Formula & Symmetry & Theory & Cell volume per atom [A^3/atom] \\
\hline
CaBaO2 & P-6m2, hexagonal & MACE-MPA-0 (machine-learned potential) & 17.8 \\